Q: What does DFT-r2SCAN give for Mn3PtSi4 (R3)?
A: The ρ is 7.83 g/cc, the energy relative to the most stable decomposition products is 94 meV/atom, the cohesive energy is 4.59 eV atom⁻¹ and the DOS at EF is 0.61 per eV per atom.

Task: estimate the DFT-r2SCAN result for Th4Pt3AuCdBi (Pm, #6).
Answer: ρ 13.59 g/cc, energy relative to the most stable decomposition products 6 meV/atom, cohesive energy 5.80 eV atom⁻¹ and DOS at EF 0.48 per eV per atom

Q: What does DFT-r2SCAN give for Y2Re2O7 (Fd-3m, #227)?
A: The ρ is 8.17 g/cc, the energy relative to the most stable decomposition products is 60 meV/atom and the cohesive energy is 6.56 eV atom⁻¹.

Task: estimate the r²SCAN+rVV10 result for Y2Mg3P4 (P-6m2).
Answer: ρ 3.30 g/cc, energy relative to the most stable decomposition products 166 meV/atom and cohesive energy 4.27 eV atom⁻¹

Q: What does r²SCAN+U give for LiMgZnCoMn2O8 (Cmc21)?
A: The ρ is 4.85 g/cc and the energy relative to the most stable decomposition products is 32 meV/atom.

Task: estimate the DFT-r2SCAN result for Cs7(CN)Br6 (Cm, #8).
Answer: ρ 4.24 g/cc, energy relative to the most stable decomposition products 19 meV/atom and cohesive energy 3.37 eV atom⁻¹

Task: estimate the DFT-r2SCAN result for YZnGaO4 (P4_122, #91).
Answer: ρ 5.66 g/cc, energy relative to the most stable decomposition products 144 meV/atom and cohesive energy 5.32 eV atom⁻¹

Q: What does r²SCAN+rVV10 give for MoNi2P3 (P-6m2)?
A: The ρ is 6.55 g/cc, the cohesive energy is 4.97 eV atom⁻¹ and the DOS at EF is 0.346 per eV per atom.

Q: What does DFT-r2SCAN give for Co3SnSi (Pnma, #62)?
A: The ρ is 8.02 g/cc, the energy relative to the most stable decomposition products is 153 meV/atom, the cohesive energy is 4.46 eV atom⁻¹ and the DOS at EF is 0.32 per eV per atom.

When MgSO4·5H2O (P-1) is measured, the density is 1.904 g/cm³ (pentahydrite, X-ray).
Task: estimate the r²SCAN+rVV10 result for pentahydrite (MgSO4·5H2O).
Answer: ρ 2.00 g/cc, energy relative to the most stable decomposition products 0 meV/atom and cohesive energy 3.97 eV atom⁻¹

Q: What does r²SCAN+rVV10 give for AuTaWTe5 (C2/m, #12)?
A: The ρ is 9.42 g/cc, the energy relative to the most stable decomposition products is 37 meV/atom, the cohesive energy is 4.32 eV atom⁻¹ and the DOS at EF is 0.20 per eV per atom.

Q: What does r²SCAN+rVV10 give for Sn2GeO6 (P321, #150)?
A: The ρ is 6.87 g/cc, the energy relative to the most stable decomposition products is 9 meV/atom and the cohesive energy is 5.05 eV atom⁻¹.

Task: estimate the r²SCAN+rVV10 result for La2Mg2Te5 (Pnma).
Answer: ρ 5.71 g/cc, energy relative to the most stable decomposition products 44 meV/atom and cohesive energy 4.20 eV atom⁻¹

Task: estimate the DFT-PBEsol result for Nb2V10Au3Hg (Pmmm, #47).
Answer: ρ 10.50 g/cc, energy relative to the most stable decomposition products 100 meV/atom and DOS at EF 1.77 per eV per atom

In the lab, SnS (Pnma) shows a cohesive energy of 682 kJ/mol (heats of formation). In the lab, SnS (herzenbergite, Pnma) shows a density of 5.22 g/cm³.
Q: What does r²SCAN+rVV10 give for alpha-stannous sulfide (Pnma, #62) (no spin)?
A: The ρ is 5.10 g/cc and the cohesive energy is 3.79 eV atom⁻¹.

Q: What does DFT-r2SCAN give for ZrSi3 (P4/mmm, #123)?
A: The ρ is 4.53 g/cc, the energy relative to the most stable decomposition products is 331 meV/atom, the cohesive energy is 5.09 eV atom⁻¹ and the DOS at EF is 0.42 per eV per atom.

Task: estimate the DFT-r2SCAN result for Ag3InHfO5 (P2/c, #13).
Answer: ρ 7.76 g/cc and cohesive energy 4.80 eV atom⁻¹

Task: estimate the DFT-r2SCAN result for V3Fe4Ga (Im-3m, #229).
Answer: ρ 7.30 g/cc, energy relative to the most stable decomposition products 136 meV/atom, cohesive energy 4.48 eV atom⁻¹ and DOS at EF 1.01 per eV per atom

Task: estimate the r²SCAN+rVV10 result for Cs2HgS (Fm-3m, #225).
Answer: ρ 5.74 g/cc, energy relative to the most stable decomposition products 75 meV/atom and cohesive energy 2.24 eV atom⁻¹

Task: estimate the DFT-r2SCAN result for CaCrSi (P4/nmm, #129).
Answer: ρ 3.22 g/cc, energy relative to the most stable decomposition products 55 meV/atom, cohesive energy 3.76 eV atom⁻¹ and DOS at EF 0.65 per eV per atom

Task: estimate the r²SCAN+rVV10 result for Ti2AuZnSb3 (P4_2/mmc, #131).
Answer: ρ 8.35 g/cc, energy relative to the most stable decomposition products 179 meV/atom, cohesive energy 3.63 eV atom⁻¹ and DOS at EF 0.61 per eV per atom

Q: What does DFT-r2SCAN give for Cu3AlO6 (C2/m, #12)?
A: The ρ is 5.37 g/cc, the energy relative to the most stable decomposition products is 59 meV/atom, the cohesive energy is 4.47 eV atom⁻¹ and the DOS at EF is 0.09 per eV per atom.

Q: What does DFT-r2SCAN give for Fe3Ga (Pm-3n, #223)?
A: The ρ is 7.99 g/cc, the energy relative to the most stable decomposition products is 72 meV/atom, the cohesive energy is 4.26 eV atom⁻¹ and the DOS at EF is 0.54 per eV per atom.

Q: What does DFT-PBEsol give for Li3Sc5W12Si16 (P1, #1)?
A: The ρ is 8.87 g/cc, the energy relative to the most stable decomposition products is 47 meV/atom and the DOS at EF is 0.31 per eV per atom.